| compound | symmetry | case | theory | strain energy E$_{s}$ [meV per atom] | average of the two in-plane principal stresses (tension taken as positive) [GPa] |
|---|---|---|---|---|---|
| ordered Mg$_{0.5}$Zn$_{0.5}$O | No. 122 | +1% isotropic strain within the (100) plane | PBEsol | 0.622 | 0.892 |